amorphous In-Ga-Zn oxide (In:Ga:Zn = 2:1:3), Ga atom (bonded to 4 O and 1 H; to 4 O without the defect; 1.81 Å from the defect) at interstitial H (charge -1; as H on metal; nearest metals Zn at 1.7 Å, Ga at 1.8 Å, In at 2.6 Å, Ga at 3.0 Å and Zn at 3.0 Å)
functional: r²SCAN
remark: such values missed their lab check; a learned potential made the glass; usually not the lowest form at this charge; the sign means little, as η is near 1
nuclear quadrupole coupling constant C_Q of ⁷¹Ga: 10.0 MHz
EFG asymmetry parameter η: 0.91

Hf_i in a-SiN:H ([H] = 20 at.%), EF = (E_VBM + E_CBM)/2
functional: HSE06 on r²SCAN geometries
remark: not checked against measurements; the glass is a bond-switching model; no lower charge was tried
energetically favoured charge state: 0.00 e